DFT results

Compound, Symmetry, System, Method, Result
NaBeSb, P-6m2, -, HSE06 hybrid DFT, theoretical smallest valence-to-conduction band gap at the same k-point 1.913 eV
ordered HgTeSe1.5S0.5, Cm, biaxially strained by +1.5% in the (001) plane, r2SCAN+D3(BJ), unit-cell parameter a 14.49 Å; lattice parameter b 4.005 Å; c 7.749 Å; D_calc 6.989 g/cc; nearest-neighbor distance averaged over all atoms 2.557 Å; shortest Se nearest-neighbour distance 2.516 Å
MnNi5, Cmmm, in the TaNi5 lattice, PBEsol+DMFT, largest screened d-shell local moment in the paramagnetic phase 3.610 μ_B; largest instantaneous d-electron local moment 3.757 μ_B
InGa2P3, Cc, -, SCAN+rVV10, volume 21.7 Å³ per atom